Calculated properties

[r2SCAN+D3(BJ)] In2Sb2TeS5 (Cm): energy of mixing from InSbS3 and InSbTe3 in the P3m1 structure = 50.98 meV/atom